First-principles data

| Crystal | Space group | Case | measured | Functional | Remark | Electron work function [eV] |
|---|---|---|---|---|---|---|
| Nb2CS2 | - | P atom occupying a S lattice site in a sheet, 12.5% P | - | DFT (LDA) | doubtful | 6.0 |
| NiAl2 | - | (001) thin film, about 12 Å thick ({001} on the underlying tetragonal axes), with Sn for the outermost Al | - | DFT-PBE | - | 4.5 |
| Si2CGe | P3m1 | (11-20) surface, 5.1 Å film | - | DFT-r2SCAN | - | 5.1 |
| CoNiGeSi | P21 | (100) face, 13.5 Å film | - | DFT-r2SCAN | - | 4.8 |
| CdSnAs2 | R-3m | (11-20) face, 6.0 Å film | - | DFT-PBEsol | - | 4.2 |
| LaNi2P2 | I4/mmm | (100) surface, 4.0 Å film | - | DFT (LDA) | - | 3.7 |
| half-Heusler ScAuSn | - | (110) face, 11.5 Å film | - | DFT-PBE | - | 4.1 |
| ScSbSe2Te | R3m | 2D form, 3 layers | - | PBE+D3(BJ) | doubtful | 6.0 |
| MnP | Pnma | (100) face, 7.8 Å film | - | DFT-r2SCAN | doubtful | 5.0 |
| W2MoSi6 | C222 | (001) face, 6.6 Å film | - | SCAN | - | 4.3 |
| In | I4/mmm | (001) surface, 9.1 Å film | In (tetragonal, I4/mmm): work function 4.12 eV | PW91 | - | 3.9 |
| TaS2 | - | 2D form | - | WC | - | 5.1 |
| AuSbS2 | P4mm | sheet, 2 layers | - | DFT (LDA) | doubtful | 5.2 |
| YFe2B2 | I4/mmm | (100) face, 7.2 Å film | - | vdW-DF-cx | - | 4.2 |
| HfN | P63/mmc | (10-10) face, 8.1 Å film | HfN (Fm-3m): work function 3.7 eV | DFT-r2SCAN | - | 3.9 |
| hexagonal close-packed Pd | - | (10-10) face, 14.1 Å film | Pd (fcc, Fm-3m): work function 5.12 eV | DFT-PBEsol | - | 5.3 |
| PtNiSi2 | Pmn21 | (100) face, 7.0 Å film | - | DFT (LDA) | - | 5.1 |
| HfTaSi | Fmmm | (110) surface, 6.7 Å film | - | DFT-PBE | - | 3.7 |
| Ni2Si | Pnma | (010) surface, 7.4 Å film | Ni2Si (Pnma): work function 4.9 eV | DFT-PBEsol | - | 5.0 |
| orthorhombic OsB2 | - | (100) face, 8.6 Å film | - | r²SCAN+rVV10 | - | 5.2 |
| Y2Sc3N5 | C2/m | (100) face, 9.5 Å film | - | DFT-PBE | - | 3.0 |
| PtNiGe | Pmmn | (100) face, 9.8 Å film | - | DFT-r2SCAN | - | 4.8 |
| Al2Cu | - | (100) thin film, about 9 Å thick, with Ir for the outermost Al | - | DFT-r2SCAN | - | 5.0 |
| NiS | Fm-3m | (001) surface, 14.0 Å film | - | DFT-PBE | - | 5.2 |
| NiGe | - | (100) thin film, about 8 Å thick, with Si for the outermost Ge | - | DFT-r2SCAN | - | 4.9 |
| WMoTe4 | - | Bi atom occupying a Mo lattice site in a sheet, 1 in 6 | - | r²SCAN+rVV10 | - | 4.8 |
| SnPb2SiCGe3 | Amm2 | (010) face, 8.3 Å film | - | DFT-PBEsol | - | 4.3 |
| CoNiSi2 | Pmm2 | (110) face, 4.3 Å film | - | DFT-r2SCAN | doubtful | 5.0 |
| InS | Pnnm | (010) face, 10.7 Å film | - | PBE+D3 | - | 4.2 |
| WGeSi | - | (110) film, about 9 Å thick, with Pt for the outermost Ge | - | DFT-PBEsol | - | 5.1 |
| Sn2SeTe | R-3m | (11-20) face, 6.5 Å film | - | DFT-PBE | - | 4.3 |
| Ti3CN2 | P-3m1 | (10-10) face, 5.2 Å film | - | DFT-PBE | - | 3.8 |